First-principles data

In-Ga-Zn oxide (amorphous, 1:3:2 metal atomic ratio), O atom (bonded to 3 In and 1 Ga; 3.72 Å from the defect) at an O vacancy holding two H (charge +2; as one H on metal and a hydroxyl; the missing O was bonded to 2 Ga and 1 Zn; nearest metals Ga at 1.7 Å, Zn at 1.9 Å, Ga at 2.5 Å, Ga at 3.1 Å and In at 3.5 Å) | r²SCAN (remark: not checked against measurements; a learned potential made the glass; without the cell's charged background, about 0.2 eV higher per unit of positive charge; with the core hole its sign may differ) | initial-state ΔBE(O 1s) vs. the O mean in the defect-free film 0.14 eV | initial-state O 1s core-level shift (CLS) from the same atom's binding energy in the pristine structure 0.41 eV
In-Ga-Zn oxide (amorphous, 1:1:2 metal atomic ratio), O atom (bonded to 1 In and 2 Ga; 2.92 Å from the defect) at an O vacancy (charge 0; the missing O was bonded to 1 Ga and 2 Zn; nearest metals Ga at 1.5 Å, Zn at 1.6 Å, Zn at 2.0 Å, Zn at 3.5 Å and Zn at 3.6 Å) | r²SCAN (remark: not checked against measurements; a learned potential made the glass; with the core hole its sign may differ) | initial-state ΔBE(O 1s) vs. the O mean in the defect-free film -0.14 eV | initial-state O 1s core-level shift (CLS) from the same atom's binding energy in the pristine structure -0.15 eV
In-Ga-Zn oxide (amorphous, 1:1:4 metal atomic ratio), O atom (bonded to 1 In, 1 Ga and 2 Zn; 2.86 Å from the defect) at an O vacancy (charge 0; the missing O was bonded to 1 In, 1 Ga and 1 Zn; nearest metals In at 1.1 Å, Zn at 1.8 Å, Ga at 2.9 Å, Zn at 3.1 Å and Zn at 3.3 Å) | r²SCAN (remark: not checked against measurements; a learned potential made the glass; with the core hole its sign may differ) | initial-state ΔBE(O 1s) vs. the O mean in the defect-free film 0.36 eV | initial-state O 1s core-level shift (CLS) from the same atom's binding energy in the pristine structure 0.15 eV
amorphous InGaZnO4 of low density (5.53 g/cm³), O atom (bonded to 1 In, 1 Ga and 1 Zn; 3.29 Å from the defect) at interstitial H (charge +1; as a hydroxyl; nearest metals Zn at 2.6 Å, In at 2.7 Å, In at 2.8 Å, Ga at 3.2 Å and Ga at 3.2 Å) | r²SCAN (remark: not checked against measurements; a learned potential made the glass; includes a lasting rearrangement of the glass; without the cell's charged background, about 0.2 eV higher per unit of positive charge; with the core hole its sign may differ) | initial-state ΔBE(O 1s) vs. the O mean in the defect-free film -0.35 eV | initial-state O 1s core-level shift (CLS) from the same atom's binding energy in the pristine structure 0.04 eV
In-Ga-Zn oxide (amorphous, 2:1:2 metal atomic ratio), O atom (bonded to 3 In and 1 Zn; 3.23 Å from the defect) at interstitial H (charge -1; as a hydroxyl; nearest metals In at 2.6 Å, In at 2.6 Å, Zn at 2.7 Å, Zn at 2.8 Å and Zn at 3.0 Å) | r²SCAN (remark: not checked against measurements; a learned potential made the glass; it may ionize in a larger cell; metals trap two of the electrons, and in HSE06 such forms are almost never as stable as charge +1; includes a lasting rearrangement of the glass; without the cell's charged background, about 0.2 eV higher per unit of positive charge; with the core hole its sign may differ) | initial-state ΔBE(O 1s) vs. the O mean in the defect-free film -0.08 eV | initial-state O 1s core-level shift (CLS) from the same atom's binding energy in the pristine structure 0.00 eV
non-crystalline In-Ga oxide of metal composition In:Ga = 1:2, O atom (bonded to 2 In and 1 Ga; 2.41 Å from the defect) at interstitial H (charge -1; as a hydroxyl; nearest metals Ga at 2.4 Å, In at 2.5 Å, In at 2.8 Å, Ga at 2.9 Å and Ga at 3.0 Å) | r²SCAN (remark: not checked against measurements; a learned potential made the glass; it may ionize in a larger cell; metals trap two of the electrons, and in HSE06 such forms are almost never as stable as charge +1; without the cell's charged background, about 0.2 eV higher per unit of positive charge; with the core hole its sign may differ) | initial-state ΔBE(O 1s) vs. the O mean in the defect-free film -0.68 eV | initial-state O 1s core-level shift (CLS) from the same atom's binding energy in the pristine structure -0.26 eV
amorphous In-Zn oxide (In:Zn = 5:1), O atom (bonded to 4 In; 3.35 Å from the defect) at an O vacancy (charge 0; the missing O was bonded to 3 In and 1 Zn; nearest metals In at 1.8 Å, Zn at 2.4 Å, In at 2.6 Å, In at 2.7 Å and In at 3.0 Å) | r²SCAN (remark: not checked against measurements; a learned potential made the glass; it may ionize in a larger cell; with the core hole its sign may differ) | initial-state ΔBE(O 1s) vs. the O mean in the defect-free film 0.16 eV | initial-state O 1s core-level shift (CLS) from the same atom's binding energy in the pristine structure -0.05 eV
amorphous In-Ga-Zn oxide (In:Ga:Zn = 4:2:3), O atom (bonded to 2 In, 1 Ga and 1 Zn; to 2 In and 1 Zn without the defect; 3.60 Å from the defect) at interstitial H (charge -1; as a hydroxyl; nearest metals In at 2.3 Å, In at 2.5 Å, Zn at 2.5 Å, In at 2.6 Å and In at 2.8 Å) | r²SCAN (remark: not checked against measurements; a learned potential made the glass; metals trap two of the electrons, and in HSE06 such forms are almost never as stable as charge +1; without the cell's charged background, about 0.2 eV higher per unit of positive charge; with the core hole its sign may differ) | initial-state ΔBE(O 1s) vs. the O mean in the defect-free film 0.04 eV | initial-state O 1s core-level shift (CLS) from the same atom's binding energy in the pristine structure 0.18 eV
non-crystalline Ga2O3, O atom (of a hydroxyl; neighbours Ga at 1.89 Å (which has 5 O), Ga at 1.96 Å (5 O); H at 0.980 Å; 0.98 Å from the defect) at interstitial H (charge -1; as a hydroxyl; nearest metals Ga at 2.4 Å, Ga at 2.4 Å, Ga at 2.5 Å, Ga at 2.8 Å and Ga at 3.2 Å) | r²SCAN (remark: not checked against measurements; a learned potential made the glass; metals trap two of the electrons, and in HSE06 such forms are almost never as stable as charge +1; includes a lasting rearrangement of the glass; without the cell's charged background, about 0.2 eV higher per unit of positive charge; with the core hole its sign may differ) | initial-state ΔBE(O 1s) vs. the O mean in the defect-free film 0.29 eV | initial-state O 1s core-level shift (CLS) from the same atom's binding energy in the pristine structure 0.82 eV
non-crystalline In-Ga oxide of metal composition In:Ga = 2:1, O atom (bonded to 1 In and 2 Ga; 2.90 Å from the defect) at an O vacancy (charge 0; the missing O was bonded to 1 In and 2 Ga; nearest metals In at 1.7 Å, Ga at 1.8 Å, Ga at 2.5 Å, Ga at 3.3 Å and In at 3.4 Å) | r²SCAN (remark: not checked against measurements; a learned potential made the glass; includes a lasting rearrangement of the glass; with the core hole its sign may differ) | initial-state ΔBE(O 1s) vs. the O mean in the defect-free film 0.08 eV | initial-state O 1s core-level shift (CLS) from the same atom's binding energy in the pristine structure 0.03 eV
In-Ga-Zn oxide (amorphous, 10:1:1 metal atomic ratio), O atom (neighbours In at 2.08 Å (which has 6 O), In at 2.12 Å (5 O), In at 2.17 Å (5 O)), defect-free, quenched sample 4 | r²SCAN (remark: not checked against measurements; a learned potential made the glass) | initial-state ΔBE(O 1s) vs. the O mean in the defect-free film -0.46 eV
non-crystalline In-Zn oxide of metal composition In:Zn = 1:1, O atom (bonded to 2 In and 2 Zn; to 2 In and 1 Zn without the defect; 3.33 Å from the defect) at interstitial H (charge -1; as a hydroxyl; nearest metals Zn at 2.2 Å, Zn at 2.4 Å, In at 2.6 Å, In at 2.6 Å and In at 2.7 Å) | r²SCAN (remark: not checked against measurements; a learned potential made the glass; metals trap two of the electrons, and in HSE06 such forms are almost never as stable as charge +1; includes a lasting rearrangement of the glass; without the cell's charged background, about 0.2 eV higher per unit of positive charge; with the core hole its sign may differ) | initial-state ΔBE(O 1s) vs. the O mean in the defect-free film -0.75 eV | initial-state O 1s core-level shift (CLS) from the same atom's binding energy in the pristine structure -0.22 eV
In-Ga-Zn oxide (amorphous, 1:3:6 metal atomic ratio), O atom (bonded to 1 Ga and 3 Zn; 3.84 Å from the defect) at an O vacancy holding one H (charge -1; as H on metal; the missing O was bonded to 1 Ga and 3 Zn; nearest metals Zn at 1.4 Å, Zn at 1.4 Å, Zn at 1.6 Å, Zn at 3.4 Å and Zn at 3.4 Å) | r²SCAN (remark: not checked against measurements; a learned potential made the glass; metals trap two of the electrons, and in HSE06 such forms are almost never as stable as charge +1; without the cell's charged background, about 0.2 eV higher per unit of positive charge; with the core hole its sign may differ) | initial-state ΔBE(O 1s) vs. the O mean in the defect-free film 0.17 eV | initial-state O 1s core-level shift (CLS) from the same atom's binding energy in the pristine structure 0.04 eV
In-Ga-Zn oxide (amorphous, 2:2:1 metal atomic ratio), O atom (bonded to 1 Ga and 2 Zn; 1.62 Å from the defect) at interstitial H (charge -1; as a hydroxyl; nearest metals Ga at 2.4 Å, Zn at 2.6 Å, Zn at 2.6 Å, In at 2.8 Å and Ga at 2.9 Å) | r²SCAN (remark: not checked against measurements; a learned potential made the glass; it may ionize in a larger cell; metals trap two of the electrons, and in HSE06 such forms are almost never as stable as charge +1; without the cell's charged background, about 0.2 eV higher per unit of positive charge; with the core hole its sign may differ) | initial-state ΔBE(O 1s) vs. the O mean in the defect-free film -0.24 eV | initial-state O 1s core-level shift (CLS) from the same atom's binding energy in the pristine structure 0.31 eV
non-crystalline In-Ga oxide of metal composition In:Ga = 3:1, O atom (bonded to 2 In and 1 Ga; 3.49 Å from the defect) at an O vacancy holding one H (charge +1; as H on metal; the missing O was bonded to 4 In; nearest metals In at 2.1 Å, In at 2.2 Å, In at 2.3 Å, In at 3.0 Å and Ga at 3.3 Å) | r²SCAN (remark: not checked against measurements; a learned potential made the glass; without the cell's charged background, about 0.2 eV higher per unit of positive charge; with the core hole its sign may differ) | initial-state ΔBE(O 1s) vs. the O mean in the defect-free film -0.29 eV | initial-state O 1s core-level shift (CLS) from the same atom's binding energy in the pristine structure 0.09 eV
non-crystalline In2O3, O atom (bonded to 4 In; 3.89 Å from the defect) at an O vacancy (charge +2; the missing O was bonded to 3 In; nearest metals In at 2.5 Å, In at 2.7 Å, In at 2.8 Å, In at 2.9 Å and In at 3.6 Å) | r²SCAN (remark: not checked against measurements; a learned potential made the glass; without the cell's charged background, about 0.2 eV higher per unit of positive charge; with the core hole its sign may differ) | initial-state ΔBE(O 1s) vs. the O mean in the defect-free film 0.69 eV | initial-state O 1s core-level shift (CLS) from the same atom's binding energy in the pristine structure 0.15 eV
In-Ga-Zn oxide (amorphous, 5:1:6 metal atomic ratio), O atom (bonded to 2 In and 3 Zn; 3.44 Å from the defect) at interstitial H (charge -1; as H on metal; nearest metals In at 1.9 Å, Zn at 1.9 Å, Zn at 3.0 Å, In at 3.1 Å and In at 3.3 Å) | r²SCAN (remark: not checked against measurements; a learned potential made the glass; usually not the lowest form at this charge; without the cell's charged background, about 0.2 eV higher per unit of positive charge; with the core hole its sign may differ) | initial-state ΔBE(O 1s) vs. the O mean in the defect-free film -0.17 eV | initial-state O 1s core-level shift (CLS) from the same atom's binding energy in the pristine structure -0.04 eV
non-crystalline In-Zn oxide of metal composition In:Zn = 1:2, O atom (bonded to 4 Zn; 3.53 Å from the defect) at an O vacancy holding two H (charge +2; as one H on metal and a hydroxyl; the missing O was bonded to 2 In and 2 Zn; nearest metals Zn at 1.9 Å, In at 2.0 Å, In at 2.3 Å, Zn at 3.0 Å and Zn at 3.5 Å) | r²SCAN (remark: not checked against measurements; a learned potential made the glass; without the cell's charged background, about 0.2 eV higher per unit of positive charge; with the core hole its sign may differ) | initial-state ΔBE(O 1s) vs. the O mean in the defect-free film 0.44 eV | initial-state O 1s core-level shift (CLS) from the same atom's binding energy in the pristine structure 0.06 eV
In-Ga-Zn oxide (amorphous, 2:3:1 metal atomic ratio), O atom (bonded to 2 In and 1 Ga; 3.33 Å from the defect) at an O vacancy holding one H (charge +1; as H on metal; the missing O was bonded to 1 In and 2 Ga; nearest metals Ga at 1.7 Å, In at 2.0 Å, Ga at 2.8 Å, Ga at 2.9 Å and Ga at 3.3 Å) | r²SCAN (remark: not checked against measurements; a learned potential made the glass; without the cell's charged background, about 0.2 eV higher per unit of positive charge; with the core hole its sign may differ) | initial-state ΔBE(O 1s) vs. the O mean in the defect-free film 0.27 eV | initial-state O 1s core-level shift (CLS) from the same atom's binding energy in the pristine structure 0.02 eV
non-crystalline In-Zn oxide of metal composition In:Zn = 1:3, O atom (bonded to 2 In and 2 Zn; 3.15 Å from the defect) at interstitial H (charge +1; as a hydroxyl; nearest metals Zn at 2.3 Å, In at 2.7 Å, Zn at 2.7 Å, Zn at 2.8 Å and In at 2.8 Å) | r²SCAN (remark: not checked against measurements; a learned potential made the glass; without the cell's charged background, about 0.2 eV higher per unit of positive charge; with the core hole its sign may differ) | initial-state ΔBE(O 1s) vs. the O mean in the defect-free film 0.37 eV | initial-state O 1s core-level shift (CLS) from the same atom's binding energy in the pristine structure 0.20 eV
In-Ga-Zn oxide (amorphous, 5:1:3 metal atomic ratio), O atom (bonded to 1 In, 1 Ga and 2 Zn; 3.58 Å from the defect) at an O vacancy (charge 0; the missing O was bonded to 1 Ga and 2 Zn; nearest metals Ga at 1.6 Å, Zn at 1.7 Å, Zn at 1.8 Å, In at 3.0 Å and Ga at 3.4 Å) | r²SCAN (remark: not checked against measurements; a learned potential made the glass; with the core hole its sign may differ) | initial-state ΔBE(O 1s) vs. the O mean in the defect-free film 0.39 eV | initial-state O 1s core-level shift (CLS) from the same atom's binding energy in the pristine structure -0.02 eV